First-principles data

As1 B1 Ga1 N1 (#187) was studied in rev-vdW-DF2, where its G<sub>Hill</sub> equals 41.14 GPa, its VRH Young's modulus equals 103.0 GPa, its stiffness matrix element C11 equals 371.4 GPa, its stiffness matrix element C12 equals 128.3 GPa, its stiffness matrix element C13 equals 2.66 GPa and its stiffness matrix element C33 equals 25.46 GPa.